Q: What does r2SCAN on HSE06 geometries give for the (Ga_Ti + Ga_Ti) complex in rutile TiO2 (charge -1, spin 1/2, about C2 symmetry, nucleus: Ti with 6 O at 1.92 to 2.01 Å, 4.53 Å from the atom with the most spin, mean of 2 alike) (remark: this charge is never the stable one; in a test radical the isotropic part was over 25% off the all-electron value)?
A: The isotropic hyperfine parameter a for ⁴⁷Ti is -0.33 MHz and the A_dip(⁴⁷Ti) (A∥ = A_iso + 2A_dip) is -0.12 MHz.